Simulation summary

With ωB97X-D3(BJ), we obtain for gaseous Cr(C6H6)(CO)3⁻ (doublet, anion of: (benzene)tricarbonylchromium) (remark: the ion is at best metastable) a ZPE of 3.420 eV.

With ωB97X-D3(BJ), we obtain for gaseous Co(CO)(NO)(py)⁺ (doublet, cation of: carbonyl(nitrosyl)(pyridine)cobalt) a ZPE of 2.885 eV.